compound  space group  system  theory  result
Ni5Mo  F-43m, #216  -  DFT (r2SCAN)  density of electronic states g(E) within roughly 0.4 eV on either side of the Fermi level 0.949 states/eV per atom
Ga4PdSc  P21/m, #11  neutral Pd-on-Ga antisite (6-fold site), 24-atom cell  DFT (r2SCAN)  density of electronic states g(E) within roughly 0.4 eV on either side of the Fermi level 0.317 states/eV per atom
Ga4Co2Hf3  P3, #143  neutral Ga monovacancy (9-fold site), 27-atom cell  r²SCAN+SOC  density of electronic states g(E) within roughly 0.4 eV on either side of the Fermi level 0.510 states/eV per atom
Ir4ZrHf  F-43m, #216  -  DFT (r2SCAN)  density of electronic states g(E) within roughly 0.4 eV on either side of the Fermi level 0.910 states/eV per atom; Hill-averaged shear modulus G_H 135.6 GPa; isotropic Young's modulus in the Voigt–Reuss–Hill (VRH) scheme 348.5 GPa; elastic tensor component C11 414.7 GPa; elastic tensor component C12 198.4 GPa; elastic tensor component C44 157.7 GPa